| Formula | Symmetry | System | Method | Remark | Result |
|---|---|---|---|---|---|
| Ge(111), with one H on each top Ge atom | - | etch step (*Ge)GeBr3 + Br2(g) → *GeBr + GeBr4(g) (Br2 breaking the last Ge-Ge back bond), 1.25 nm² cell | r²SCAN+rVV10 | - | change in the cell's outward dipole (after the step, with any gaseous product gone, from the surface before the step) 0.21 e Å |
| fluorine-modified α-quartz SiO2(0001), obtained from the bare siloxane-terminated surface by replacing 3.5 O/nm² with 2 F apiece | - | 1.44 nm² cell | r²SCAN+rVV10 | a rebuilt layer, which a real surface needn't reach | mean Bader charge before the modification (lifted surface Si bonded to 1 F of the added atoms) 3.35 e; mean Bader charge after the modification (lifted surface Si bonded to 1 F of the added atoms) 3.36 e; mean length of the intact back bonds to O before the modification (lifted surface Si bonded to 1 F of the added atoms) 1.606 Å; mean length of the intact back bonds to O after the modification (lifted surface Si bonded to 1 F of the added atoms) 1.625 Å |
| zinc-blende cadmium monosulfide | - | Ir substitutional on Cd, with the pure elements as reservoirs | rev-vdW-DF2 with HSE06 band edges | not checked against measurements | formation energy with Fermi level in mid gap 3.30 eV; most stable charge with Fermi level in mid gap 1 e |
| a regular Si-O bond near the interface of Si4O5N2 on Si(001) | - | 1.3 Å into the Si from interface 2, total charge 0, reaction: Si-O + H2 → Si-H + H-O | HSE06 hybrid DFT | one path at one site in one model; not checked against measurements | energy of the initial state relative to the neutral site alone and H2 in the gas 1.04 eV; energy of the transition state relative to the neutral site alone and H2 in the gas 2.23 eV; energy of the final state relative to the neutral site alone and H2 in the gas 1.09 eV |
| tetragonal P4mm BaTiO3(001) ferroelectric capacitor with Au(001) electrodes under short-circuit boundary conditions | - | 17 cation planes thick, ending in BaO, fcc Au strained to fit the film, abrupt single-domain model | self-consistent HSE06 on r²SCAN+rVV10 geometries | the same calculation in HSE06 missed its lab check; a hybrid is unreliable in the metal | electron barrier (interface that the polarization points away from) 1.97 eV; electron barrier (interface that the polarization points toward) 1.30 eV; hole barrier (interface that the polarization points away from) 1.35 eV; hole barrier (interface that the polarization points toward) 2.02 eV |
| nickel disilicide | Fm-3m, cubic | Be substitutional on Ni | RPBE on r²SCAN geometries | not checked against measurements | solution energy (against bulk Be and bulk Ni) 1.94 eV |
| adsorbed H atom on the Si-terminated (011) surface of IrSi (cell axes b < a < c) carrying 8.3 preadsorbed I per nm² | - | 1.57 nm² cell | rev-vdW-DF2 | - | net Bader charge on the adsorbate -0.05 e; work function change on adsorption -0.02 eV; highest harmonic wavenumber of the adsorbate 2126 cm-1 |
| oxygen interstitial near the heterointerface of an amorphous HfO2 film on amorphous InGaZn4O7 | - | 0.1 Å into the amorphous InGaZn4O7 from interface 2, bonded to 2 O at charge +2, bonded to 1 Ga + 1 Hf + 1 Zn at charge -2, Fermi level at the VBM of amorphous InGaZn4O7, against O2 molecules | r2SCAN meta-GGA | one site in one model; not converged with the cell's size; not checked against measurements | formation energy (charge -2) 2.15 eV |
| CH3CH2I* → C2H5* + I* on Mo(110) already carrying 4.5 × 10¹⁴ N(CH3)2/cm² | - | 1.12 nm² cell | rev-vdW-DF2 | this method missed its lab check on clean surfaces' barriers; the layer rearranges into a higher form than its reference, and a lower one may exist; the barrier may be too low, as DFT didn't follow the whole path | reverse activation barrier from the separately adsorbed products 1.70 eV |
| H3PO4 attack on a MoO2(OH)-OMoO2OH cluster representing MoO3 with Mo–O bond rupture in aqueous medium | - | 1 further explicit water, etchant at 1 mol/L, a path on which the metal first binds the new group | r²SCAN-D4/SMD//B3LYP-D4 | this method missed its lab check; the change with temperature is unreliable; the metal has fewer neighbors than in many solids, so may react far more easily than its film; the metal may hold too few waters; ωB97M-V's barriers on metals are below measured ones; forms with a further bridge, which can be much lower, were left out | log10 of the Eyring rate per bond in s⁻¹ (80 °C, 1 mol/L of etchant) 8.7; log10 of the Eyring rate per bond in s⁻¹ (160 °C, 1 mol/L of etchant) 8.3 |
| polar Pca2₁ phase of Hf0.5Zr0.5O2 with 3.12 cat.% Sc and H on 1.56% of anion sites | - | stress-free, one quasi-random Zr16Hf15ScO63H cell, single domain, axis 1 the long one and 3 along the polarization as counted from fluorite | r²SCAN+rVV10 | not checked against measurements | piezoelectric constant d33 -2.2 pm/V; piezoelectric constant d31 -2.3 pm/V; piezoelectric constant d32 -2.5 pm/V; piezoelectric constant d15 -2.5 pm/V; piezoelectric constant d24 7.1 pm/V; piezoelectric constant d33,f of a clamped film (along c) -3.69 pm/V |
| reaction 3 Hf(N(CH3)2)4(g) + SiCl4(g) → Hf2Si(s) + HfCl4(g) + 12 CH3NCH2(g) + 6 H2(g) | - | - | rev-vdW-DF2 | this method missed its lab check, putting depositions too far uphill | electronic reaction energy 15.28 eV; reaction free energy with each gas at 1 bar (200 °C) 3.12 eV; reaction free energy with each gas at 1 bar (300 °C) 1.01 eV; reaction free energy with each gas at 1 bar (400 °C) -1.11 eV |
| otherwise uncovered (110) surface of InSb | - | reaction H2(g) + Cl* → H* + HCl(g) (exchange with a surface group; the molecule's H atom bonds to the surface group's Cl atom, and the rest of the molecule stays on the surface) at a surface In atom, a neighbouring Sb bears H, 1.80 nm² cell | r²SCAN+rVV10 | - | H-Cl distance at the transition state (a bond that the reaction forms) 1.30 Å; H-H distance at the transition state (a bond that the reaction breaks) 2.20 Å; In-Cl distance at the transition state (a bond that the reaction breaks) 3.05 Å; lower bound on the transition state's imaginary frequency 23 cm-1 |
| antipolar o-Hf0.5Zr0.5O2 (100) film (Pbca, freestanding, 6 cation layers thick) | - | indexed on a 10.0 × 5.2 × 5.1 Å cell, Hf and Zr in alternate planes, with 1 NH3 taken up on each face per 27 Å² cell | r²SCAN+rVV10 | not checked against measurements | mean cation Bader charge in cation layer 1 (counted from the surface, mean of both faces) 2.59 e; mean cation Bader charge in cation layer 2 (counted from the surface, mean of both faces) 2.66 e; mean cation Bader charge in cation layer 3 (counted from the surface, mean of both faces) 2.67 e |
| Ti diffusion along the Σ5 (310)[001] symmetric tilt grain boundary in fcc Al | - | - | r2SCAN meta-GGA | this method missed its lab check; may depend on the cell's width | migration barrier of the pair of substitutional Ti and a vacancy on Al sites (along [1-30]) 1.31 eV |
| clean m-ZrO2(-111) | - | C atom (in C12H10Co2O6; bonded to 3 C and Co) of reacted dicobalt hexacarbonyl tert-butylacetylene (rearranged), coverage 0.75 per nm² | r²SCAN ΔSCF on r²SCAN+rVV10 geometries | not checked against measurements; other products may be lower | core-level C 1s binding-energy shift (relative to C bonded to 2 C and 2 Co in gaseous CCTBA) -0.09 eV; initial-state part of the C 1s shift (relative to C bonded to 2 C and 2 Co in gaseous CCTBA) 0.54 eV; final-state (screening) part of the C 1s shift (relative to C bonded to 2 C and 2 Co in gaseous CCTBA) -0.63 eV |
| Cl/Si(100)-(2×1) (1 ML, one Cl per dimer atom) | - | C atom (in C2H2; bonded to H and C, and to Si of the surface) of reacted C2H2 (turned into C2H2Cl (with Cl from the slab, on Si)), coverage 0.85 per nm² | PBEsol ΔSCF on r²SCAN+rVV10 geometries | not checked against measurements; other products may be lower | core-level C 1s binding-energy shift (relative to C bonded to H and C in gaseous C2H2) -2.27 eV |
| trimolybdenum silicide | Pm-3n, cubic | W substitutional on Mo | r2SCAN meta-GGA | - | Bader charge of W 0.09 e; magnetic moment of W 0 μB; relaxation volume 0.4 Å³; shortest W-Mo distance 2.46 Å; shortest W-Si distance 2.73 Å |
| SiF3I* → SiF2I* + F* on the Ni/Si-terminated NiSi(010) surface (lattice parameters b < a < c) | - | - | rev-vdW-DF2 | not checked against measurements | reaction energy (each species adsorbed separately) -1.02 eV |
| elemental tantalum | Im-3m, cubic | random substitution of tantalum by copper, 12.0 per 100 lattice sites, atoms at rest, averaged over directions | PBEsol + Kubo-Greenwood | - | residual resistivity 53.1 μΩ cm; residual resistivity per defect concentration 4.4 μΩ cm per % of sites |
| SiO2 on (111)-oriented Si | - | Si atom (bonded to 4 O at 1.59 to 1.75 Å; 2.3 Å from the defect's centre; 1.8 Å into the amorphous SiO2 from the interface) at interstitial H (charge +1; 1.4 Å into the amorphous SiO2 from the interface) in a stack | PBEsol ΔSCF on HSE06 geometries | atoms' shifts narrowly missed their lab check; one small model of the interface; the frozen core made Si's shifts 12% too large in test molecules; includes this model's interface dipole | core-level Si 2p binding-energy shift (relative to the mean line inside the Si without the defect) 4.35 eV; initial-state part of the Si 2p shift (relative to the mean line inside the Si without the defect) 2.51 eV; final-state (screening) part of the Si 2p shift (relative to the mean line inside the Si without the defect) 1.84 eV |
| gaseous Hf(OSi(NH2)3)(CH3)2Cp | - | - | ωB97X-D3(BJ) | - | dipole moment 2.86 D |
| one vanadium atom on free-standing monolayer 1H-TaS2 with oxygen in place of one sulfur of the upper face | - | - | r²SCAN+rVV10 on rev-vdW-DF2 geometries | this method missed its lab check; noisy, as this method makes the sheet falsely magnetic | binding energy (at its deepest site, against the free atom, positive if bound) 5.05 eV; energy relative to the free atom (at the transition state for passing through) -2.10 eV; energy relative to an adatom on the pristine sheet (at its deepest site) -0.51 eV; energy relative to an adatom on the pristine sheet (at the transition state for passing through) 2.44 eV |
| LaF3(0001) | - | reaction La* + 3 F* + Htfac(g) → La vacancy + LaF2(tfac)(g) + HF(g) (tfac = trifluoroacetylacetonate) at a top La atom (originally bonded to 9 F), 1.33 nm² cell | rev-vdW-DF2//r²SCAN+rVV10 | r2SCAN+rVV10 missed its lab check on which materials etch | overall reaction energy per atom removed 4.97 eV |